DFT results

Ca3FeN3(001) slab (Cmcm, No. 63), film thickness 7.4 Å by HISS => maximum local spin moment 2.521 μB
MnNiN2 (I-42d), (110) surface, 7.5 Å film by GGA-PBEsol => surface energy per unit area 1.48 J m-2
Pb2CdSe2Te (Immm), (010) surface, 9.1 Å film by HSE (remark: doubtful: this k-mesh is coarse for a metal) => ionisation energy 4.61 eV
vysotskite (palladium sulfide) (P42/m, No. 84), substitutional Ca impurity at the Pd site (Ca_Pd) (site 3 of 3), substituted fraction x = 1/16 by r²SCAN => unit cell dimension a 6.529 Å, unit-cell edge length c 6.707 Å, ⟨d⟩ from the doped site to its 4 NNs 2.675 Å, volume change per atom 2.783 %
Fe2Nb2O7(110) slab (C2/m, No. 12), film thickness 10.0 Å by GGA-PBEsol => maximum local spin moment 3.359 μB
SnGe2As4 (P-42m, No. 111), substitutional Pb impurity at the Sn site (Pb_Sn), substituted fraction x = 1/4 by HSE (remark: doubtful: it includes the strain energy of another functional's geometry) => ΔE_sub 0.60 eV
Co2GeSi (R3) by PBEsol+DMFT => largest persistent d-electron local moment in the paramagnet 0.111 μB, largest equal-time local magnetic moment of any d shell 1.306 μB
Na2ZnSiSe4 (I-4), (100) surface, 16.6 Å film by HISS => E_vac − E_CBM 3.09 eV
YCu6O8Cl (Fm-3m, No. 225), neutral Y interstitial (Y_i), 32-atom host supercell, chemical potentials taken from the elemental phases by HSE (remark: doubtful: it includes the strain energy of another functional's geometry) => ΔEf -5.52 eV
VZn3Ga3 (R-3m), neutral V-on-Zn antisite, 28-atom cell by GGA-PBEsol (remark: doubtful) => net spin magnetization integrated over the cell 0.182 μB
Ba3PdSn3 (P-1), neutral H interstitial, 28-atom cell, from the pure elements by HSE (remark: doubtful: it includes the strain energy of another functional's geometry) => ΔEf -0.21 eV
CaS2O6, Sc substituting for Ca in a sheet, 1 in 4 by HSE => ionisation energy 3.90 eV
MgSnO2 (Aem2, No. 39), neutral O interstitial (O_i), 32-atom host supercell, chemical potentials taken from the elemental phases by rVV10 => ΔEf -0.82 eV
Zr3TiB2 (Cm, No. 8) by SevenNet-l3i5 (machine-learned potential) => formation energy -0.44 eV atom⁻¹
CrRu (Pm-3m, No. 221) by PBEsol+DMFT => largest persistent d-electron local moment in the paramagnet 1.469 μB, largest equal-time local magnetic moment of any d shell 2.477 μB, QP mass enhancement 2.278
IrRhZnGa (F-43m, No. 216) by r²SCAN => V/N 13.5 Å3/atom
WRu5Al4(110) slab (P4/mmm, No. 123), film thickness 8.4 Å by r²SCAN => density of states within about 0.2 eV of the Fermi energy 0.767 states/eV per atom
Al2SiSe (I-42d, No. 122) by GGA-PBEsol => reciprocal of the direction-averaged inverse hole effective mass 0.557 m0, Voigt–Reuss–Hill shear modulus 31.24 GPa, Young's modulus E in the Hill approximation 80.45 GPa, elastic tensor component C11 89.54 GPa, elastic tensor component C12 51.45 GPa
RbInBiH (R3m, No. 160), neutral Bi-on-In antisite (Bi_In), 32-atom host supercell, chemical potentials taken from the elemental phases by HSE (remark: doubtful: it includes the strain energy of another functional's geometry) => ΔEf 1.39 eV
PdAgSn4 (P4/mmm), In substituting for Sn, 1 in 16 by HSE => density of states within about 0.4 eV of the Fermi energy 0.377 states/eV per atom
Sc5Sb4S (I4/mmm), (001) surface, 14.2 Å film by r²SCAN => WF 4.03 eV
RaPdO3 (P63mc, No. 186), substitutional Cu impurity at the Pd site (Cu_Pd), substituted fraction x = 1/6 by PBEsol+SOC => net spin magnetization integrated over the cell 1.044 μB, maximum local spin moment 0.427 μB, largest orbital moment magnitude on any atom 0.044 μB
CsSr2Nb3O10 (P4/mmm), neutral O vacancy (5-fold site), 32-atom cell, from the pure elements by MACE-MPA-0+D3(BJ) (machine-learned potential) => ΔEf 4.73 eV
Fe6Co6NiPt (Amm2) by EAM (force field) => V/N 11.4 Å3/atom
NbTeBr3 (P2/c, No. 13), substitutional Se impurity at the Te site (Se_Te), substituted fraction x = 1/8 by mBEEF (remark: doubtful: it includes the strain energy of another functional's geometry) => ΔE_sub -0.35 eV
Sc5Ag4In (P4/mmm), (110) surface, 9.6 Å film by LDA => WF 3.90 eV
Hf4C3N(110) slab (P4/mmm, No. 123), film thickness 4.6 Å by GGA-PBEsol (remark: doubtful) => WF 2.93 eV
Ga8As5Sb3 (Pmm2, No. 25) by r²SCAN+SOC => theoretical gap between the highest occupied and lowest unoccupied levels 0.148 eV
Ba2LaTaO6 (C2/m, No. 12), substitutional Mo impurity at the Ta site (Mo_Ta), substituted fraction x = 1/4 by r²SCAN+D3(BJ)-ATM => net spin magnetization integrated over the cell 1 μB, maximum local spin moment 0.573 μB
H6CdI2C2N2O2 (P-1) by HSE06+D3 => unit cell dimension a 4.199 Å, cell length b 7.605 Å, unit-cell edge length c 8.321 Å
Co4Pt2Cu (R-3m, No. 166) by PET-OMat-S (machine-learned potential) => bulk modulus B0 195 GPa
BaRh6Ge4 (P-6m2), neutral N interstitial, 33-atom cell, from the pure elements by SevenNet-l3i5 (machine-learned potential) => ΔEf 1.30 eV